Calculated properties

r²SCAN run on hafnium titanium germanide Hf2Ti2Ge3 in C2/m finished: mean Ge-site bond distance (CN = 6) = 2.688 angstrom
GGA-PBEsol run on Ge5SnSTeSe4 in Cm finished: mean Ge-site bond distance (CN = 6) = 2.835 angstrom
r²SCAN run on La4Y2Ge3Se3 in C2/m finished: mean Ge-site bond distance (CN = 6) = 3.004 angstrom
r2SCAN+rVV10 run on IrGeTe4 in P2/m finished: mean Ge-site bond distance (CN = 6) = 2.826 angstrom
r²SCAN run on Mn3FeGe2F12 in C2 finished: mean Ge-site bond distance (CN = 6) = 2.318 angstrom
r²SCAN run on Pb3GeTeSSe2 in C2/m finished: mean Ge-site bond distance (CN = 6) = 2.912 angstrom